DFT results

Nb2NiSi2 [Immm] by DFT-HSE06 → ΘD (elastic) 604.6 K
monoclinic WF3 [C2/m, no. 12], ε_biax = +2.4% in the (001) plane, all other strains zero by r2SCAN+rVV10 (remark: without LO-TO splitting) → highest optical phonon frequency at Γ 587 cm^-1
tetragonal LiZn2AlSe4 [I-42m, no. 121] by DFT-PBEsol → cell volume per atom 22.5 Å³/atom
orthorhombic SbH [Ama2, no. 40] by PET-OMat-S+D3(BJ) (machine-learned potential) → lowest zone-center optical phonon frequency (negative if imaginary) 85.63 cm^-1
orthorhombic InGa3NP2As [Pmm2, no. 25], (001) biaxial strain, ε = -3% by DFT-HSE06 → calculated band gap 0.52 eV
YInSc2B2N6 [Cm] by DFT-r2SCAN (remark: doubtful) → harmonic average of the effective mass of holes over crystal directions 0.793 m_0
Hf2BSe MAX phase, cell parameters taken from Hf2CSe by BLYP → average DOS within approximately ±0.2 eV of the Fermi level 0.415 states/eV per atom
monoclinic MgZnCd2Te4 [Cm, no. 8], (010) biaxial strain, ε = +1.5% by DFT (LDA) → cell volume per atom 31.4 Å³/atom
tetragonal CaAgIn [I4/mmm, no. 139] by PET-OMat-S (machine-learned potential) → cell volume per atom 26.9 Å³/atom
rhombohedral Al4PAs2Sb [R3m, no. 160] by PET-OMAD-S (machine-learned potential) → bulk modulus B0 65 GPa
tetragonal Hf4AgCu [P4/mmm, no. 123] by LAK → ΔHf -0.07 eV/atom
tetragonal Ta4CoSi [I422, no. 97] by TM → average DOS within approximately ±0.4 eV of the Fermi level 0.836 states/eV per atom, E_mix (ref. Ta2Si and Ta2Co, both I4/mcm) -33.01 meV per atom
tetragonal Sc2LiGa [I4/mmm, no. 139] by PET-OMAD-S (machine-learned potential) → cell volume per atom 18.5 Å³/atom
hexagonal Mo4AlC2As [P-6m2, no. 187] by DFT-r2SCAN → mass density 7.918 g/cc, average nearest-neighbor distance 2.273 angstrom, lattice parameter a 3.102 angstrom, c 12.83 angstrom, average distance from the Mo site to its 3 nearest neighbors 2.122 angstrom
tetragonal MoVIr2 [P4/mmm, no. 123] by PET-OMat-S (machine-learned potential) → Hill-averaged shear modulus GH 143.6 GPa, polycrystalline Young's modulus (Hill) 366.5 GPa, C11 526.5 GPa, C12 92.46 GPa, C13 198.3 GPa, C33 427.3 GPa
monoclinic CaSiP2O8 [C2/m, no. 12] by DFT-r2SCAN → cell volume per atom 11.0 Å³/atom